DFT results

NaCaPuCl$_6$ (sodium calcium plutonium chloride) (P$\bar{3}$1c) / r2SCAN+U / per-atom electron population of the occupied Pu(6d) states: 1.8 / per-atom electron population of the occupied Pu(5f) states: 5.2 / occupied Pu 5f band centre relative to the VBM: -0.56 eV / per-atom electron population of the occupied Cl(3p) states: 5.5 / occupied Cl 3p band centre relative to the VBM: -2.73 eV
WPd2Pt3 (Cmmm) / DFT (r2SCAN) / interband ε$_2$ at 0.5 eV: 77 / interband ε$_2$ at 0.75 eV: 67 / interband ε$_2$ at 1 eV: 53 / interband ε$_2$ at 1.25 eV: 44 / interband ε$_2$ at 1.5 eV: 43 / interband ε$_2$ at 2 eV: 45
IrPdP (iridium palladium phosphide) (P4/nmm) / DFT (r2SCAN) / elastic constant C$_{11}$: 273 GPa / elastic constant C$_{12}$: 174 GPa / elastic constant C$_{13}$: 112 GPa / elastic constant C$_{33}$: 331 GPa / elastic constant C$_{44}$: 35.8 GPa / elastic constant C$_{66}$: 130 GPa
CaCoSnO$_4$ (calcium cobalt tin oxide) (Imma) / hybrid DFT (HSE06) / calculated minimum vertical gap between the valence and conduction bands: 3.20 eV / calculated E$_{gap}$ with SO coupling: 3.15 eV
CsPbMn$_2$Cl$_8$ (cesium lead manganese chloride) (P$\bar{3}$) / r2SCAN+U+rVV10 / EFG V$_{zz}$ (Cs): 3.52 ×10²¹ V/m² / quadrupole asymmetry parameter for cesium: 0.00 / Cs quadrupolar coupling constant C$_Q$ (absolute value): 0.292 MHz / highest nuclear quadrupole resonance frequency of cesium: 0.063 MHz / EFG V$_{zz}$ (Pb): -4.05 ×10²¹ V/m² / quadrupole asymmetry parameter for lead: 0.00
intermetallic Ca$_2$Cu$_5$Ga$_5$ (Pmmm) / DFT (r2SCAN) / width of the energy range where the principal components of Re ε differ in sign: 0.00 eV / interband ε$_2$ averaged over 800–2500 nm: 41
Be2(BO3)Br (R-3c) / DFT (r2SCAN) / valence-band hole effective mass within the ab plane: 2.5 m_0 / hole effective mass along the c axis: 3.8 m_0
Na$_8$P$_8$O$_{24}$·6H$_2$O (P$\bar{1}$) / DFT (r2SCAN) / bulk modulus B: 34 GPa
Ca3Fe2Hf2SiO12 (I41/acd) / r2SCAN+U shifted to the HSE06 gap / refractive index at 589 nm (E ⊥ c): 1.95 / refractive index n in the crystallographic c direction at λ = 589 nm: 1.93
Yb(BH$_4$)$_2$ (P4$_2$/m) / hybrid DFT (HSE06) / calculated bandgap energy: 3.36 eV
Nb6VPd (I4/mmm) / DFT (r2SCAN) / elastic constant C$_{11}$: 231 GPa / elastic constant C$_{12}$: 138 GPa / elastic constant C$_{13}$: 139 GPa / elastic constant C$_{33}$: 264 GPa / elastic constant C$_{44}$: 42.6 GPa / elastic constant C$_{66}$: 54.7 GPa
intermetallic La$_3$Ni$_2$Sn$_3$ (Cmcm) / DFT (r2SCAN) / interband ε$_2$ at 3 eV: 12 / interband ε$_2$ at 5 eV: 8.0